Computed values

When the neutral N vacancy (V$_\text{N}$) (site 4 of 5) in ordered Sc$_{0.6}$In$_{0.2}$Ga$_{0.2}$N [No. 160] (vs. pure elements, 40 atoms/cell) is calculated with HSE (remark: doubtful: it includes the strain energy of another functional's geometry), the formation enthalpy is 2.91 eV.
We ran GGA-PBEsol on the neutral Al vacancy (V$_\text{Al}$) in AlMoN$_2$Ta$_2$ [No. 129] (vs. pure elements, 48 atoms/cell) (remark: doubtful) and found that its formation enthalpy is -0.24 eV.
When a neutral Co-on-Ge antisite in Ba3Co4Ge4 [I-43m] (33-atom cell, from the pure elements) is calculated with PET-OMat-S (machine-learned potential), the formation enthalpy is 2.10 eV.
When the neutral Sc vacancy (V$_\text{Sc}$) (next to 4 As and 2 Se) in As$_4$Sc$_5$Se [No. 87] (vs. pure elements, 30 atoms/cell) is calculated with r2SCAN+SOC (remark: doubtful: it includes the strain energy of another functional's geometry), the formation enthalpy is 3.69 eV.
When the neutral Ag vacancy (V$_\text{Ag}$) (site 1 of 2) in Ag$_2$Br$_6$NaSb [No. 146] (vs. pure elements, 30 atoms/cell) is calculated with PET-OMat-S+D3(BJ) (machine-learned potential), the formation enthalpy is 0.55 eV.
We ran HSE on a neutral Pb vacancy (site 4 of 6) in Pb6SSe2Te3 [P3m1] (36-atom cell, from the pure elements) (remark: doubtful: it includes the strain energy of another functional's geometry) and found that its formation enthalpy is 2.40 eV.
We ran r2SCAN+rVV10 on the neutral Sr vacancy (V$_\text{Sr}$) in CaMnO$_4$Sr [No. 107] (vs. pure elements, 28 atoms/cell) and found that its formation enthalpy is 9.62 eV.
When the neutral Sc vacancy (V$_\text{Sc}$) (site 1 of 2) in Ag$_3$O$_8$PdSc$_3$ [No. 12] (vs. pure elements, 30 atoms/cell) is calculated with OFR2 (remark: doubtful: it includes the strain energy of another functional's geometry), the formation enthalpy is 11.74 eV.